Crystal	System	Method	Remark	Binding energy (positive if they attract) (Fermi level at the host's own trapped hole's level) [eV]
monoclinic hafnium oxide	substitutional lanthanum on the hafnium site next to substitutional tantalum on the hafnium site	hybrid DFT (HSE06)	the host may rearrange around La_Hf–Ta_Hf(+2); the host may rearrange around La_Hf(+2)	-0.03